r2SCAN predicts that C on the Si site paired with a Ga dopant on a Si site in 4H-carborundum in P63mc (ground-state configuration in each charge state) (remark: not checked against measurements) has a relaxation volume ΔV_rel of the -1 charge state, Fermi energy at the valence band edge of -5.5 Å3, a relaxation volume (charge state -1, electron reservoir at the CBM) of -5.8 Å3, a slope of defect formation energy vs. (001) biaxial tensile strain, charge state -1, Fermi level at VBM of 184 meV/%, a minimum ∂E_form/∂ε over orientations, uniaxial tension along [100] with lateral relaxation, charge state -1, Fermi level at Ev of 70 meV/% and a formation energy change per unit tensile strain under [100] uniaxial stress, highest value over orientations, q = -1, EF at the valence band maximum of 75 meV/%. PBEsol gives interstitial Hf in θ-Al2O3 in C2/m (in the lowest form on its migration path) (remark: depends on the cell's size; a rival form or path lies close; not checked against measurements) a relaxation volume ΔV_rel of the +2 charge state, Fermi energy at the valence band edge of 27.5 Å3 and a relaxation volume (charge state +2, electron reservoir at the CBM) of 41.9 Å3.